{"formula": "Sr5V3O12F", "sg": "P63/m", "case": "interstitial H", "xc": "HSE06", "transition level above valence band (+1/0) [eV]": 3.71, "transition level below conduction band (+1/0) [eV]": 1.96, "transition level above valence band (0/-1) [eV]": 4.92, "transition level below conduction band (0/-1) [eV]": 0.74}
{"formula": "C15 ScIr2", "sg": "Fd-3m", "case": "(100) surface, ending in 2 Ir over Sc", "xc": "r2SCAN", "work function [eV]": 4.87}
{"formula": "Sr3Ga3SbSi2O14", "sg": "P321", "case": "manganese substituting for gallium (Mn_{Ga})", "xc": "r2SCAN with HSE06 band edges", "remark": "further charges may be stable", "emission width at 300 K (electron capture at charge +1) [eV]": 0.83}
{"formula": "BaMo4O8(PO4)2", "sg": "I-42m", "case": "chlorine substituting for oxygen (Cl_{O}), lattice site 8i, frac. coords [0.14, 0.14, 0.22]", "xc": "r2SCAN with HSE06 band edges", "remark": "further charges may be stable", "unpaired electrons (charge +1)": 0.00, "unpaired electrons (charge 0)": 1, "unpaired electrons (charge -1)": 2}
{"formula": "SrIn0.75Y1.25O4", "sg": "Pnma", "case": "random solid solution", "xc": "HSE06", "calculated band gap [eV]": 4.62}
{"formula": "Ni0.2Mg0.8Au2F8", "sg": "P2_1/c", "case": "random solid solution", "xc": "r2SCAN+U", "mixing energy [meV/atom]": 0.0, "interaction parameter [eV per shared site]": 0.002, "net spin moment [μB/atom]": 0.00, "density [g/cm³]": 6.26, "volume above Vegard's law [%]": 0.0}
{"formula": "ordered Mg0.5Cd0.5O", "sg": "R3m", "case": "aluminum substituting for magnesium (Al_{Mg}), defect formation energy minimized over growth conditions", "xc": "r2SCAN with HSE06 band edges", "formation energy with Fermi level in mid gap [eV]": -0.97}
{"formula": "pre-perovskite PbTiO3", "sg": "I4/m", "case": "vanadium substituting for titanium", "xc": "r2SCAN with HSE06 band edges", "zero phonon line (hole capture at charge 0) [eV]": 2.12, "relaxation energy (hole capture at charge 0) [eV]": 0.87, "mean phonon energy (hole capture at charge 0) [meV]": 69, "lower bound on the Huang Rhys factor (hole capture at charge 0)": 12.6, "classical barrier to nonradiative capture (hole capture at charge 0) [eV]": 0.44, "emission peak if radiative (hole capture at charge 0) [eV]": 1.24}
{"formula": "Ca4Ir0.5Pt0.5O6", "sg": "R-3c", "case": "random solid solution", "xc": "r2SCAN", "formation energy [eV/atom]": -2.59}
{"formula": "Lu2WO6", "sg": "P2_12_12_1", "case": "tungsten interstitial (W_{i})", "xc": "HSE06", "remark": "further charges may be stable; From another starting structure this defect rearranged the whole cell, so a lower form exists, its energies are upper limits, and its levels may be wrong", "transition level above valence band (+1/0) [eV]": 4.08, "transition level below conduction band (+1/0) [eV]": 0.88}
{"formula": "sulvanite-type Cu3TaS4", "case": "fluorine substituting for sulfur (F_{S}), defect formation energy minimized over growth conditions", "xc": "r2SCAN with HSE06 band edges", "formation energy with Fermi level in mid gap [eV]": 1.98}
{"formula": "monoclinic ZrO2", "case": "complex formed by gallium substituting for zirconium and hafnium substituting for zirconium (Ga_{Zr}–Hf_{Zr})", "xc": "HSE06", "remark": "the host may rearrange around Ga_Zr–Hf_Zr(+2); the host may rearrange around Ga_Zr(+2)", "binding energy (positive if they attract) (Fermi level at the host's own trapped hole's level) [eV]": -0.01}
{"formula": "W3MoS8", "sg": "P-6m2", "case": "neutral W vacancy, site 1a at 0 0 0, W-rich", "xc": "r2SCAN+rVV10", "formation energy [eV]": 6.81}
{"formula": "K-phase YSiO2N", "sg": "C2/c", "case": "S on N's site, site 8f at 0.1 0.34 0.12", "xc": "r2SCAN with HSE06 band edges", "remark": "further charges may be stable; By its imaginary polar vibration the perfect crystal would distort at 0 K, and these numbers are for the undistorted form", "zero phonon line (hole capture at charge -1) [eV]": 3.79, "relaxation energy (hole capture at charge -1) [eV]": 2.61, "mean phonon energy (hole capture at charge -1) [meV]": 35, "classical barrier to nonradiative capture (hole capture at charge -1) [eV]": 0.13, "emission peak if radiative (hole capture at charge -1) [eV]": 1.18, "emission width at 300 K (hole capture at charge -1) [eV]": 0.93}
{"formula": "Y2(CN2)3", "sg": "R-3c", "case": "S on N's site", "xc": "r2SCAN with HSE06 band edges", "transition level above valence band (+1/-1) [eV]": 3.06, "transition level below conduction band (+1/-1) [eV]": 2.16, "transition level above valence band (-1/-2) [eV]": 4.76, "transition level below conduction band (-1/-2) [eV]": 0.46}
{"formula": "BaBiBS4", "sg": "C2/m", "case": "sulfur-on-boron antisite defect (S_{B})", "xc": "HSE06", "transition level above valence band (+1/-1) [eV]": 1.46, "transition level below conduction band (+1/-1) [eV]": 1.32}
{"formula": "MgGa2GeN4", "sg": "I-42m", "case": "germanium vacancy (V_{Ge})", "xc": "HSE06", "remark": "further charges may be stable", "transition level above valence band (+4/+3) [eV]": 0.70, "transition level below conduction band (+4/+3) [eV]": 2.73, "transition level above valence band (+3/+2) [eV]": 0.79, "transition level below conduction band (+3/+2) [eV]": 2.63, "transition level above valence band (+2/+1) [eV]": 1.26, "transition level below conduction band (+2/+1) [eV]": 2.17}
{"formula": "Ga2AlSb3", "sg": "I-4m2", "case": "(100) surface, ending in Ga2AlSb3 over Ga2AlSb3", "xc": "r2SCAN+rVV10", "tensile surface stress averaged over directions [N/m]": 0.5}
{"formula": "Pd3Te2", "sg": "Cmcm", "case": "(100)-oriented surface, Pd3Te2 termination above Pd3Te2", "xc": "r2SCAN", "work function [eV]": 4.71}
{"formula": "beta-Ga2O3", "sg": "C2/m", "case": "Be on Ga's site next to Ti on Ga's site", "xc": "r2SCAN", "transition level above valence band (+1/0) [eV]": -0.08, "transition level above valence band (0/-1) [eV]": 3.53}
{"formula": "SbAs2P", "sg": "Pm", "xc": "r2SCAN+rVV10", "nearest neighbours (As–P) [Å]": 2.38, "nearest neighbours (As–As) [Å]": 2.51, "nearest neighbours (Sb–P) [Å]": 2.57}
{"formula": "tetragonal In2S3", "case": "sulfur-on-indium antisite defect (S_{In}), Wyck. 16h, x/a = 0, y/b = 0.02, z/c = 0.67, allowed chemical potentials that minimize the defect's E_f", "xc": "r2SCAN with HSE06 band edges", "remark": "further charges may be stable", "formation energy with Fermi level in mid gap [eV]": 1.23}
{"formula": "In1.5La0.5O3", "sg": "Ia-3", "case": "random solid solution", "xc": "r2SCAN", "mean nearest neighbour distances (In–O) [Å]": 2.21, "mean nearest neighbour distances (La–O) [Å]": 2.40}
{"formula": "chalcopyrite MgGeAs2", "case": "self-trapped hole (STH)", "xc": "r2SCAN", "remark": "no self-trapped carrier was found", "trapping energy [eV]": 0.00}
{"formula": "TmPt2Si2", "sg": "I4/mmm", "case": "(101) surface, ending in half a plane of Tm over Pt", "xc": "r2SCAN", "tensile surface stress averaged over directions [N/m]": 1.3}
{"formula": "Rb4P2S6·6H2O", "sg": "P2_1/c", "case": "(100)-oriented surface, a half layer of H termination above H, O, H, O, H, a half layer of H and Rb", "xc": "r2SCAN", "surface energy [J/m2]": 0.20}
{"formula": "Ca(SCN)2", "sg": "C2/c", "case": "calcium interstitial (Ca_{i})", "xc": "r2SCAN with HSE06 band edges", "remark": "further charges may be stable", "zero phonon line (electron capture at charge +1) [eV]": 2.52, "relaxation energy (electron capture at charge +1) [eV]": 1.98, "mean phonon energy (electron capture at charge +1) [meV]": 41, "lower bound on the Huang Rhys factor (electron capture at charge +1)": 48.0, "classical barrier to nonradiative capture (electron capture at charge +1) [eV]": 0.04}
{"formula": "Al4SiC4", "sg": "P6_3mc", "case": "(21-30)-oriented surface, Al3C2 termination above Al2Si2C4, from the bulk band edges", "xc": "HSE06", "electron affinity [eV]": 3.04}
{"formula": "Si2BAs", "sg": "I-42d", "case": "(001)-oriented surface, 2 Si termination above BAs, from the bulk band edges", "xc": "HSE06", "ionization potential [eV]": 5.36}
{"formula": "MgO", "case": "S migration by the interstitial mechanism, rock-salt, charge +2", "xc": "RPA+ on r2SCAN's orbitals", "remark": "this method missed its lab check", "migration barrier (within the (1 1 1) plane) [eV]": 0.57}
{"formula": "Ba3CrO5", "sg": "I4/mcm", "xc": "r2SCAN+U", "nearest neighbours (Cr–O) [Å]": 1.77, "nearest neighbours (Ba–O) [Å]": 2.65}
{"formula": "cubic In2O3", "case": "oxygen interstitial (O_{i})", "xc": "r2SCAN with HSE06 band edges", "transition level above valence band (+2/+1) [eV]": 0.39, "transition level below conduction band (+2/+1) [eV]": 2.20, "transition level above valence band (+1/0) [eV]": 1.00, "transition level below conduction band (+1/0) [eV]": 1.60, "transition level above valence band (0/-2) [eV]": 2.37, "transition level below conduction band (0/-2) [eV]": 0.23}